[r2SCAN+SOC] Tl2PdSe2 in #55, at the r2SCAN equilibrium geometry, lattice constants ordered c < a < b (remark: without dispersion, so weakly bound layers or chains may lie too far apart; its Fermi surface is small, so slight doping could change this greatly; it has a gap, or nearly one, in some functional, so may be no metal): (ρ₀λ)_a, constant mean free path = 532 ×10⁻¹⁶ Ω m², product of bulk resistivity and electron mean free path for current along b, with constant mean free path = 270 ×10⁻¹⁶ Ω m², c-axis ρ₀λ figure of merit in the constant-mean-free-path approximation = 359 ×10⁻¹⁶ Ω m², ρ·λ (constant-MFP model, with ρ taken as 3/Tr σ) = 359 ×10⁻¹⁶ Ω m²
[r2SCAN-D4//ωB97X-D3(BJ)] gas-phase dissociative ionization e⁻ + SiEtF → SiF⁺ + C2H5 + 2 e⁻ (remark: not checked against measurements): thermochemical reaction threshold ΔE(0 K) = 10.33 eV
[r2SCAN+rVV10] ZnEt2 adsorbed on bare Ir(111), coverage 0.98 per nm², reacted: split into ZnC2H5 (on Ir) and C2H5 (on Ir), 1 Zn-C bond opened: q_Bader(adsorbate), summed over its original atoms = 0.27 e, change in work function on adsorption (ΔΦ) = -0.58 eV
[rev-vdW-DF2] CH3CH2CH2CH3 adsorbed on the Pt (111) facet (remark: this method missed its lab check on binding energies): harmonic Gibbs free energy of adsorption at 10 Pa and 200 °C = 0.55 eV, harmonic Gibbs free energy of adsorption at 10 Pa and 300 °C = 0.78 eV, harmonic Gibbs free energy of adsorption at 10 Pa and 400 °C = 1.01 eV
[r2SCAN+rVV10//rev-vdW-DF2] *MoOCl4 → *MoOCl3 + *Cl on Mo(110) predosed with oxygen to 6.2 atoms nm⁻², surface cell area 1.12 nm² (remark: the same calculation in rev-vdW-DF2 missed its lab check on clean surfaces' barriers; an adsorbed state may be short-lived; it may split as it lands; no saddle, as the path falls straight to the products): top of the proposed energy profile, referenced to the adsorbed reactant = 0.19 eV
[r2SCAN+rVV10] polar Pca2₁ phase of Hf0.5Zr0.5O2 with 6.25 cat.% Pb and compensating vacancies on 3.12% of O sites, σ = 0, Hf15Zr15Pb2O62 SQS (one configuration), monodomain, direction 1 = longest axis, direction 3 = +P defined from the fluorite structure (remark: not checked against measurements): piezoelectric tensor component d33 = -2.0 pm/V, piezoelectric tensor component d31 = -2.7 pm/V, piezoelectric tensor component d32 = -3.6 pm/V, piezoelectric tensor component d15 = -2.8 pm/V, piezoelectric tensor component d24 = 7.1 pm/V, thin-film piezoelectric coefficient d33,f along c, substrate-clamped = -3.97 pm/V
[r2SCAN+rVV10] Al+Nb co-substituted HfO2 with the tetragonal P42/nmc structure (cation-site fractions: 3.12% Al, 3.12% Nb), zero stress, one Hf30AlNbO64 special quasirandom structure (SQS): effective coordination number (ECN) of O = 3.1, mean bond length of oxygen atoms = 2.105 Å
[HSE06 on r2SCAN+rVV10 geometries] a free-standing (110) film of 2 cation layers cut from non-polar orthorhombic (Pbcn) ZrO2, indexed on a 5.0 × 5.6 × 5.2 Å cell, bare, held to its symmetry (remark: not checked against measurements; the Pbcn crystal isn't quite a minimum; keeps its phase only while its symmetry is held): E_surf (mean of both faces) = 1.3 J/m², energy measured from that of the bulk P21/c monoclinic structure = 911.0 meV per cation, unsigned vacuum potential jump ΔV_vac between opposite faces = 0.00 eV
[r2SCAN meta-GGA] amorphous multicomponent oxide with In, Ga and Zn cations in a mole ratio of 4:2:3, O atom (bonded to 1 In, 1 Ga and 1 Zn; 2.67 Å from the defect) at interstitial H (charge -1; as H on metal; nearest metals In at 1.8 Å, In at 2.1 Å, Zn at 2.5 Å, Ga at 2.5 Å and Zn at 3.2 Å) (remark: not checked against measurements; a learned potential made the glass; usually not the lowest form at this charge; without the cell's charged background, about 0.2 eV higher per unit of positive charge; with the core hole its sign may differ): initial-state O 1s core-level shift (CLS) from the mean O binding energy in the defect-free film = -0.15 eV, initial-state oxygen 1s core-electron binding energy minus that of the same atom without the defect = -0.30 eV
[r2SCAN with semicore states] amorphous multicomponent oxide with In, Ga and Zn cations in a mole ratio of 1:4:1, Ga atom (bonded to 5 O at 1.87 to 2.04 Å) (the higher in coupling of 2 such), defect-free, melt-quenched sample 1 (remark: such values missed their lab check; a learned potential made the glass): ⁷¹Ga NMR quadrupolar coupling parameter C_Q = 21.9 MHz
[DD-PBE0] Cl_O defect in a-In-Zn-O (In/Zn = 5/1), at an O site originally bonded to Zn at 2.04 Å, In at 2.27 Å, In at 2.32 Å, In at 2.43 Å, In at 2.53 Å, Fermi level at the conduction band minimum, against ½Cl2 and ½O2 (remark: a learned potential made the glass; not checked against measurements; one site in one model): defect formation energy, q = +1 = 1.25 eV, defect formation energy, q = -1 = 2.98 eV
[scalar-relativistic ωB97M-V] an isolated pair of neutral Ta and Os atoms, lowest electronic state found, relative to the separate atoms (remark: not checked against measurements): pair interaction energy at an interatomic distance of 1 Å = 269.3 eV
[rev-vdW-DF2//r2SCAN+rVV10] bare TiN(100), reaction MeSH → SMe* + H* (by S-H scission, with the H going to the surface's N; MeSH = methanethiol), 1.16 nm² cell (remark: r2SCAN+rVV10 missed its lab check on barriers): surface reaction barrier starting from the adsorbed state = 0.33 eV, transition-state energy relative to the separated reactants = -0.39 eV
[LAK ΔSCF on r2SCAN geometries] amorphous multicomponent oxide with In, Ga and Zn cations in a mole ratio of 1:1:4, Zn atom (with a share of the trapped electrons; neighbours O at 1.99, 1.99 and 2.17 Å; nearest metal Ga at 2.51 Å; 1.54 Å from the defect) at an O vacancy (charge 0; the missing O was bonded to 1 Ga and 2 Zn; nearest metals Zn at 1.5 Å, Ga at 1.6 Å, Zn at 1.8 Å, Zn at 3.4 Å and In at 3.6 Å) (remark: not checked against measurements; a learned potential made the glass): Zn 2p chemical shift in binding energy, referenced to the average of all Zn sites in the defect-free film = 0.16 eV
[HSE06 on r2SCAN geometries] interstitial Mo atom in organosilicate glass (SiCOH) with CH3:Si = 1:1, energetically preferred site of each cell, arithmetic mean over cells (remark: not checked against measurements; the glass is a bond-switching model): trap level Et − Ev (1+/2+) = 2.44 eV, trap level Et − Ev (0/1+) = 3.66 eV
[scalar-relativistic Hartree-Fock] Sc + I system (two neutral atoms in free space), ΔE = E_pair − ΣE_atom, lowest electronic state identified (remark: not checked against measurements): pair interaction energy at an interatomic distance of 0.25 Å = 11328.2 eV, pair interaction energy at an interatomic distance of 0.3 Å = 7319.3 eV, pair interaction energy at an interatomic distance of 0.35 Å = 4945.5 eV, pair interaction energy at an interatomic distance of 0.4 Å = 3480.6 eV, pair interaction energy at an interatomic distance of 0.45 Å = 2538.7 eV, pair interaction energy at an interatomic distance of 0.5 Å = 1896.4 eV
[r2SCAN+rVV10] clean Ru(0001), C atom (bonded to 3 H and O) of intact adsorbed MeOH, adsorption density 0.99 nm⁻²: bond distance R(C–H) = 1.09 Å, bond distance R(C–O) = 1.44 Å, height along the surface normal, measured from the adsorbate-free slab's topmost heavy atom = 3.1 Å
[HSE06 hybrid DFT] Pca2₁ HfO2 with 18.8% Ti on the cation sites, zero stress, one Hf26Ti6O64 special quasirandom structure (SQS) (remark: not checked against measurements): mean optical dielectric constant = 4.61
[DFT (PBEsol)] Ni diffusion along the Σ5 (310)[001] symmetric tilt grain boundary in fcc Ag (remark: the same calculation in r2SCAN missed its lab check): Arrhenius activation energy for diffusion along [001], including any point-defect formation term = 0.72 eV, Arrhenius activation energy for diffusion along [1-30], including any point-defect formation term = 1.10 eV, change in diffusion activation energy from bulk to boundary (direction of lowest activation energy) = -1.28 eV, activation energy in the easiest direction minus the bulk value, plus the segregation energy = -1.55 eV
[transition-state theory on r2SCAN+rVV10 (no better than guessing on published processes)] uncovered Cu(111) compared with hydroxyl-covered monoclinic ZrO2(-111), bridging OH density 4.5 nm⁻², initial uptake of tetrakis(tert-butoxo)hafnium with no inhibitor, precursor pressure of 10 Pa (remark: this method missed its lab check on sticking probabilities; first steps on ideal surfaces, not a film's selectivity; the limits are for a further step that takes 1 s or no time; this approach missed its lab check on selectivity): log10 uptake-rate ratio, Cu(111) over ZrO2, at 350 °C (lower bound) = -3.9, upper limit of the common logarithm of the uptake rate on Cu(111) divided by that on ZrO2, 350 °C = -0.2
[r2SCAN meta-GGA] a-InGaZnO4 at a low density of 5.24 g/cm³, O atom (bonded to 2 In and 2 Zn; 3.41 Å from the defect) at an O vacancy (charge +2; the missing O was bonded to 2 In, 1 Ga and 1 Zn; nearest metals Zn at 1.9 Å, Ga at 2.0 Å, In at 2.3 Å, In at 3.1 Å and In at 3.6 Å) (remark: not checked against measurements; a learned potential made the glass; includes a lasting rearrangement of the glass; without the cell's charged background, about 0.2 eV higher per unit of positive charge; with the core hole its sign may differ): initial-state O 1s core-level shift (CLS) from the mean O binding energy in the defect-free film = 0.02 eV, initial-state oxygen 1s core-electron binding energy minus that of the same atom without the defect = 0.12 eV
[RPBE] the asymmetric 48.9° grain boundary (1 -4 0)/(-10 -2 7) (Σ51) in L12 Zr3Al (remark: not checked against measurements; may depend on the cell's size): grain boundary formation energy = 0.95 J/m²
[ωB97M-V//ωB97X-D3(BJ)] breakup of free B(NCO)3⁺ into the NCO⁺ fragment ion and its neutral partner B(NCO)2 (remark: not checked against measurements): E_diss at 0 K = 6.45 eV
[transition-state theory on r2SCAN+rVV10] clean W(110), MoCl5 adsorbed on a full inhibitor layer of 1-hexene (bound by BuCHCH2 → C6H11* + ½ H2; 3.4 per nm²), cell footprint 1.48 nm², gas pressure set to 10 Pa (remark: not checked against measurements; it binds more strongly between the inhibitors; the adsorbed precursor is ionized, so this holds only at about one per cell; with estimated vibrations): log10 θ_mol,eq (fractional, non-reactive) at 400 °C = 0.0
[r2SCAN+rVV10] a-Ta2O5 slab with 4.7 surface OH per nm², inhibitor layer of aniline (bound by aniline + OH* → C6H6N* + H2O), 1.27 nm² slab cell, inhibitor loading 0.8 molecules/nm² (remark: one patch of a glass that a learned potential made; the slab has a lower form): mean N–Ta bond distance between adsorbate and surface = 2.09 Å, mean charge of a molecule's largest adsorbed fragment from Bader analysis = -0.56 e, dipole moment change per cell with respect to the uninhibited surface (positive end outward = positive) = -0.19 e Å
[HSE06 hybrid DFT] C in Fd-3m, F migration by the interstitial mechanism, path: the lowest for long-range travel, charge +1 (remark: a change of spin could lower the barrier): barrier height for migration = 3.78 eV
[r2SCAN ΔSCF on HSE06 geometries] dielectric stack of HfO2 on nitrided SiO2 on the (001) surface of silicon, O atom (bonded to 2 Si at 1.66 Å with an angle of 138°; 1.7 Å from the defect's centre; 0.1 Å into the Si from the Si/SiO2 interface at the channel's lower face) at a Si dangling bond (backed by two Si and one O) (charge 0; spin moment 1 μB; 0.4 Å into the Si from the Si/SiO2 interface at the channel's lower face) in a stack (remark: atoms' shifts narrowly missed their lab check; one small model of the interface; the mean of any spin-split line): defect-induced shift in the O 1s binding energy of the same atom = -0.08 eV
[HSE06 on r2SCAN+rVV10 geometries] a free-standing (100) film of 8 cation layers cut from tetragonal (P42/nmc) HfO2, indexed on a 3.6 × 3.6 × 5.2 Å cell, with 1 × (O replaced by NH) on each face per 37 Å² cell (remark: not checked against measurements; the film left that phase as it relaxed, and what it became depends on the search; rough, as the bare film leaves this phase): reaction energy ΔE per replacement of O with NH on the pristine film, consuming NH3 and releasing H2O (negative if favourable) = 1.135 eV
[DFT-LDA] Al+Ta co-substituted HfO2 with the tetragonal P42/nmc structure (cation-site fractions: 6.25% Al, 6.25% Ta), epitaxially strained to the (001) plane of the polar phase at -2% biaxial strain, in its own lowest-energy orientation, single Hf28Al2Ta2O64 SQS (remark: not checked against measurements; the tetragonal cell is distorted, and is tetragonal only on average): min(apc, bpc, cpc) = 4.842 Å, intermediate pseudo-cubic cell parameter = 5.075 Å, longest pseudocubic lattice parameter = 5.183 Å
[r2SCAN + Boltzmann transport with a constant mean free path] orthorhombic tungsten phosphide, crystal structure from r2SCAN, cell edges b, a, c in order of increasing length (remark: this method missed its lab check; so anisotropic that a polycrystal's value can lie far from the mean): apparent carrier concentration from the magnitude of the mean Hall coefficient at 295 K = 2.86 ×10²² cm⁻³, Hall mobility per nm of mean free path at 295 K = 1.27 cm² V⁻¹ s⁻¹
[HSE06 ΔSCF on r2SCAN geometries] gallium arsenide (GaAs), point defect O(i), charge 0, atom: Ga with 1 O at 1.83 Å and 3 As at 2.42 to 2.43 Å, 1.8 Å from the defect (remark: such values missed their lab check, which had only other elements; one k-point can split like atoms by about 0.3 eV; it probably gave Ga-O's shift in GaAs the wrong sign): EB(Ga 2p) − EB(Ga 2p, perfect crystal) = -0.23 eV
[r2SCAN+rVV10//rev-vdW-DF2] scission of surface-bound Co(CH2CHCH2)(CO) into surface-bound Co(CO) and CH2CHCH2 on the Co/Si termination of CoSi2(110) (remark: the same calculation in rev-vdW-DF2 missed its lab check; a much lower path may exist): ETS − EIS, with the adsorbed reactant as initial state = 1.34 eV